half-Heusler MgNiSb, Cd incorporated on the Mg sublattice, 12.5% Cd-doped by HSE → mean density of states in a window of roughly ±0.4 eV centred on E$_F$ 0.361 states/eV per atom
Fe2P-type Pt$_2$Ge by TM → mean density of states in a window of roughly ±0.4 eV centred on E$_F$ 0.241 states/eV per atom
Ta$_2$W$_3$C$_5$ (space group P$\bar{6}$m2), neutral Ta vacancy, periodic cell with 40 atoms by GGA-PBEsol → mean density of states in a window of roughly ±0.4 eV centred on E$_F$ 0.365 states/eV per atom
MnFe$_5$PdNi$_3$ (space group P4mm) by LDA (remark: doubtful) → mean density of states in a window of roughly ±0.4 eV centred on E$_F$ 1.103 states/eV per atom, spin polarisation in the vicinity of the Fermi level -30.88 %, largest local magnetic moment (spin contribution) 2.646 Bohr magnetons